Calculated properties

We ran r2SCAN+rVV10 on SiH₃(NiPr₂) on 4H-polytype SiC(0001) whose top Si atoms each carry one H (adsorbed as the whole molecule, 1.02 per square nanometre) (remark: not checked against measurements) and found that its E_ad (negative values indicate attraction to the surface) is -0.42 eV.